{"compound": "Hf2RuPdSb2", "space_group": "I-42d", "method": "HSE06 + spin-orbit coupling", "conductivity-to-relaxation-time ratio (undoped, a direction, 600 K) [×10¹⁸ per Ω m s]": 0.00017, "conductivity-to-relaxation-time ratio (undoped, a direction, 900 K) [×10¹⁸ per Ω m s]": 0.012, "intrinsic electrical conductivity in the c direction divided by the relaxation time at 600 K [×10¹⁸ per Ω m s]": 0.00014, "intrinsic electrical conductivity in the c direction divided by the relaxation time at 900 K [×10¹⁸ per Ω m s]": 0.0097}
{"compound": "As2TeSe2", "space_group": "R3m", "method": "r2SCAN + spin-orbit coupling", "remark": "The undoped crystal's own electrons and holes change the coefficient by 10 μV/K or more up to 10¹⁸ per cm³ at 600 K and up to 10¹⁹ at 900 K, and the second set's often at heavier doping and lower temperature too. Those values, of which some even have their sign reversed, hang on the gap, and on giving electrons and holes the same relaxation time. r2SCAN usually makes a gap too narrow. HSE06 gives these bands a gap of 0.69 eV", "intrinsic electrical conductivity divided by the relaxation time at room temperature [×10¹⁸ per Ω m s]": 0.00015, "intrinsic electrical conductivity divided by the relaxation time at 600 K [×10¹⁸ per Ω m s]": 0.071, "intrinsic electrical conductivity divided by the relaxation time at 900 K [×10¹⁸ per Ω m s]": 0.76}
{"compound": "alpha-AuSe", "method": "HSE06 + spin-orbit coupling", "intrinsic electrical conductivity divided by the relaxation time at room temperature [×10¹⁸ per Ω m s]": 37, "intrinsic electrical conductivity divided by the relaxation time at 600 K [×10¹⁸ per Ω m s]": 38, "intrinsic electrical conductivity divided by the relaxation time at 900 K [×10¹⁸ per Ω m s]": 41}
{"compound": "Ag2GeSeS2", "space_group": "Cmc2_1", "method": "HSE06 + spin-orbit coupling", "intrinsic electrical conductivity divided by the relaxation time at 900 K [×10¹⁸ per Ω m s]": 0.00091}